{"formula": "gas-phase ligand exchange Al(CH3CH(CH3)O)(CH3)2 + Zn(C2H5)2 → Al(CH3CH(CH3)O)(C2H5)(CH3) + Zn(C2H5)(CH3)", "xc": "ωB97M-V//ωB97X-D3(BJ)", "remark": "not checked against measurements", "Gibbs energy of reaction at 100 °C and 1 bar [kJ/mol]": 0.3, "Gibbs energy of reaction at 200 °C and 1 bar [kJ/mol]": 1.1, "Gibbs energy of reaction at 300 °C and 1 bar [kJ/mol]": 1.8, "Gibbs energy of reaction at 400 °C and 1 bar [kJ/mol]": 2.6}